We ran PET-MAD-S 1.6 (machine-learned potential) on a Cd substitutional on Mg in Hg2 Mg1 Se5 Zn2 [I-4m2, tetragonal] (1 of 5 replaced) and found that its substitution energy is 1.4 eV.
We ran SevenNet-l3i5 (machine-learned potential) on a S substitutional on N in B2 La1 N1 Rh2 [I4/mmm, tetragonal] (1 of 5 replaced) and found that its substitution energy is 0.7 eV.